First-principles data

At the hybrid DFT (HSE06) level, a (010) slab of RhCu5Al6 (No. 65) (6.3 Å film) (remark: doubtful) shows a mean density of states in a window of roughly ±0.2 eV centred on EF of 0.227 states/eV per atom.
At the PET-MAD-S 1.6 (machine-learned potential) level, a (110) slab of rock salt indium arsenide (No. 225) (16.0 Å film) shows a surface energy σ of 0.60 J/m2. Measurements on InAs (F-43m) find a surface energy of 0.43 J/m² (single crystal, (110) face, indentation).
According to DFT-PBEsol, a neutral Ba vacancy (V_Ba) in NaBaAgSnS4 (No. 82) (32-atom cell, from the pure elements) has a ΔEf of 5.65 eV.
At the N12 level, a (100) slab of Zn3Se2Te (No. 119) (4.1 Å film) (remark: doubtful: it includes the strain energy of another functional's geometry) shows a surface energy σ of 0.18 J/m2.
According to DFT (r2SCAN), the (10-10) surface of Y2SnC (P63/mmc) (12.4 Å film) has an electron work function of 3.35 eV.
At the vdW-DF-C09 level, a Si substitutional on P (Si_P) (site 2 of 3) in Ga4NP3 (No. 160) (1 in 12) (remark: doubtful: it includes the strain energy of another functional's geometry) shows a substitution energy E_sub of 1.63 eV.
According to hybrid DFT (HSE06), Rb2SrSn2Se4 (C2/m) has a lattice parameter along the a axis of 18.20 Å, a unit-cell parameter b of 4.261 Å, a c of 8.860 Å, a theoretical density of 4.428 g/cm3, an average nearest-neighbor distance of 2.892 Å and a β (conventional cell) of 117.6 degrees.
According to DFT (r2SCAN), a Si substitutional on As (Si_As) in Ba2CdAsBi (No. 36) (1 in 6) has a substitution energy E_sub of 2.38 eV.
According to DFT (r2SCAN), an In substitutional on Zr (In_Zr) in cubic zirconium(IV) nitride (1 in 12) has a lattice parameter along the a axis of 6.790 Å, a ⟨dNN⟩ (dopant site, 8-fold coordination) of 2.419 Å and a relative variation of the volume per atom of 0.613 %.
According to hybrid DFT (HSE06), a neutral Ta interstitial in TaNbSi3C5 (P3m1) (40-atom cell) has a mean density of states in a window of roughly ±0.4 eV centred on EF of 0.221 states/eV per atom.
According to DFT (r2SCAN), a neutral As interstitial in La6P3As2Bi (P-1) (36-atom cell, from the pure elements) has a ΔEf of 1.45 eV.
At the HSE12 level, Rh2Pt (I4/mmm) shows a calculated band gap of 0.00 eV.
According to DFT (r2SCAN), a neutral Sb-on-Al antisite in InAlAsSb (P-4m2) (32-atom cell, from the pure elements) has a ΔEf of 2.13 eV.
According to hybrid DFT (HSE06), a (010) slab of Cd2ZnSeTe2 (No. 8) (8.8 Å film) has a calculated smallest direct gap of 2.364 eV.
According to hybrid DFT (HSE06), Ca4N2ClI (No. 166) has a calculated largest energy gap near the Fermi level of 3.375 eV and a calculated E_gap (HOMO-LUMO) of 3.375 eV.
At the SOGGA level, a (101) slab of Ca2Rh (No. 140) (11.5 Å film) (remark: doubtful: it includes the strain energy of another functional's geometry) shows a surface energy σ of 0.80 J/m2.
At the SCAN+rVV10 level, ZrTi2N4 (Cmcm) shows a mean density of states in a window of roughly ±0.4 eV centred on EF of 0.074 states/eV per atom.
According to GAM, Ba2P (No. 227) has a calculated band gap of 0.00 eV.
At the PBEsol+SOC level, the (100) surface of Rh2CoSb (I4/mmm) (3.9 Å film) shows a calculated band gap of 0.00 eV.
At the r2SCAN+SOC level, a (010) slab of SrAg2GaSn (No. 44) (6.7 Å film) (remark: doubtful) shows a mean density of states in a window of roughly ±0.2 eV centred on EF of 0.411 states/eV per atom.
According to DFT (LDA), a neutral La vacancy (V_La) in CaLa6Te8 (No. 139) (30-atom cell) (remark: doubtful) has a mean density of states in a window of roughly ±0.4 eV centred on EF of 0.281 states/eV per atom.
According to LC-ωPBE, MgCd2HgTe4 (No. 82) has a calculated largest energy gap near the Fermi level of 6.040 eV and a calculated E_gap (HOMO-LUMO) of 6.040 eV.
At the HSE06+D3(BJ) level, a neutral S-on-Te antisite (site 4 of 4) in Hf4SSe3Te4 (Pm) (24-atom cell) shows a calculated largest energy gap near the Fermi level of 0.273 eV and a calculated E_gap (HOMO-LUMO) of 0.273 eV.
At the DFT-PBEsol level, a (11-20) film of AgCu2 (about 8 Å thick ({211} on the underlying cubic axes), with Rh for the outermost Ag) shows an average nearest-neighbor distance of 2.523 Å, a thickness d from the bottommost to the topmost atom of 7.277 Å and a separation between a replacement atom and the closest atom in the rest of the thin film of 2.482 Å.
According to DFT-PBEsol, neutral antisite Pt on the Te sublattice (Pt_Te) in PtSeTe (No. 11) (24-atom cell) has a mean density of states in a window of roughly ±0.4 eV centred on EF of 0.319 states/eV per atom.
According to rVV10, a sheet of YGaI (No. 164) (2 layers) has a mean density of states in a window of roughly ±0.2 eV centred on EF of 0.194 states/eV per atom.
At the PET-OMat-S (machine-learned potential) level, HgZnSe2 (I-42d) shows an isotropic shear modulus μ (Hill approximation) of 19.97 GPa, a VRH Young's modulus of 52.64 GPa, a c11 of 64.36 GPa, a c12 of 40.80 GPa, a c13 of 40.08 GPa and a c33 of 62.79 GPa.
According to DFT (r2SCAN), LaYSc6 (No. 187) has a mean density of states in a window of roughly ±0.4 eV centred on EF of 1.608 states/eV per atom.
At the DFT-PBEsol level, a (100) slab of Sn2HgBi2 (No. 127) (12.9 Å film) shows a surface energy σ of 0.32 J/m2.
At the r2SCAN+SOC level, the (100) surface of LaHfNbN3 (P21/m) (16.7 Å film) shows a calculated band gap of 0.00 eV.
According to DFT-PBEsol, a (10-11) film of CoPt4 (about 7 Å thick ({733} on the underlying cubic axes), with Ir for the outermost Pt) has a total magnetic moment per atom of 0.57 Bohr magnetons per atom.
At the DFT-PBEsol level, Mg2PbF6 (No. 162) shows a formation energy from the elements of -3.15 eV/atom.